Calculated properties

- TiAgZnAl (F-43m, No. 216): OFR2 average DOS within approximately ±0.2 eV of the Fermi level 0.617 states/eV per atom, average vF 3.010 10⁵ m/s
- YGaF6 (Fm-3m, No. 225): revTPSS volume per atom 16.9 Å^3/atom
- MoCo2 (Cmcm, No. 63), at 20 GPa: HSE06 hybrid DFT (remark: without LO-TO splitting) highest phonon wavenumber at q = 0 (without LO–TO splitting) 338 cm^-1
- Bi2Ti4O11 (bismuth tetratitanate) (C2/m, No. 12), under uniaxial strain of +0.5% in the [010] direction: DFT (PBEsol) lowest Γ-point phonon frequency excluding acoustic modes (imaginary reported as negative) -32.54 cm^-1